Calculations on rhombohedral ordered LiTa$_{0.5}$Nb$_{0.5}$O$_3$ [R$\bar{3}$] with PBEsol (remark: doubtful) yield a lowest optical phonon at the zone centre (negative if imaginary) of -81.14 cm⁻¹.
Calculations on Ba4Sr [I4/m] with PET-MAD-S 1.6 (machine-learned potential) yield a lowest optical phonon at the zone centre (negative if imaginary) of 40.60 cm⁻¹.
With SevenNet-l3i5 (machine-learned potential), we obtain for orthorhombic CrMnAs$_2$ [Pmc2$_1$] a lowest optical phonon at the zone centre (negative if imaginary) of 107.7 cm⁻¹.
With MACE-MPA-0 (machine-learned potential), we obtain for cubic Fe$_3$Sn [Fm$\bar{3}$m] a lowest optical phonon at the zone centre (negative if imaginary) of 166.4 cm⁻¹.
Calculations on CdMnSe2 [R3m] with MACE-MPA-0+D3(BJ) (machine-learned potential) yield a lowest optical phonon at the zone centre (negative if imaginary) of 29.90 cm⁻¹.
With PBEsol, we obtain for tetragonal BiSi$_2$NbO$_8$ [I$\bar{4}$m2] a lowest optical phonon at the zone centre (negative if imaginary) of 88.35 cm⁻¹.
Calculations on rhombohedral WSiC$_2$ [R3m] with PBE yield a lowest optical phonon at the zone centre (negative if imaginary) of 136.4 cm⁻¹.
With WC, we obtain for orthorhombic LiAg$_2$Br$_3$ [Cmmm] a lowest optical phonon at the zone centre (negative if imaginary) of 23.32 cm⁻¹.